| Crystal | Symmetry | System | Theory | Result | experimental value |
|---|---|---|---|---|---|
| PdNi2Sn | P4/mmm | - | r2SCAN | bulk modulus 179 GPa | - |
| Ca<sub>2</sub>Ti<sub>2</sub>As<sub>2</sub>OCl<sub>2</sub> | I4/mmm, no. 139 | -0.75% (001) biaxial strain | r2SCAN | calculated energy band gap 0.0 eV | - |
| HgZn<sub>2</sub>SeTe<sub>2</sub> | C222, no. 21 | - | optB88-vdW | DOS near E<sub>F</sub> (about ±0.2 eV) 0.027 states/eV per atom | - |
| ordered Mn<sub>8</sub>Si<sub>0.5</sub>Ge<sub>0.5</sub> | C2/m, no. 12 | - | PBEsol | V/N 11 Å3/atom | - |
| InAl<sub>2</sub>As<sub>3</sub> | Imm2, no. 44 | - | PBEsol | direction-averaged hole mass m<sub>h</sub> (harmonic mean) 0.173 m0 | - |
| magnesium germanide | P4/nmm, no. 129 | - | PBEsol | V/N 20 Å3/atom | - |
| TaRhAuZn | I-4m2, no. 119 | - | PET-OMat-S (machine-learned potential) | V/N 16 Å3/atom | - |
| krypton | Fm-3m, no. 225 | +3% (111) biaxial strain | HSE06+D3 | conduction-band effective mass 0.53 m0 | unstrained Kr (solid, Fm-3m): electron mass = 0.5 m_e (from Wannier series of methyl iodide impurity, impurity absorption spectra) |